Simulation summary

Calculations on TmRu3B2 (P6/mmm) with r2SCAN, quasi-harmonic to first order yield a r²SCAN linear thermal expansion coefficient α_c at room temperature of 7.1 ppm/°C.
With r2SCAN, quasi-harmonic to first order, we obtain for B4 magnesium sulfide a r²SCAN linear thermal expansion coefficient α_c at room temperature of 3.4 ppm/°C. Experimentally, MgS (cubic, Fm-3m) has a linear thermal expansion coefficient of 14.6 10⁻⁶/K.